Simulation summary

Compound, Space group, Functional, Remark, Mixing energy relative to MnAg3S4 and MnAu3S4 in the I-42m structure [meV atom⁻¹]
manganese silver gold sulfide MnAgAu2S4, "I-42m, no. 121", MACE-MPA-0 (machine-learned potential), doubtful: the cell and its end members may not have kept one structure, -6.586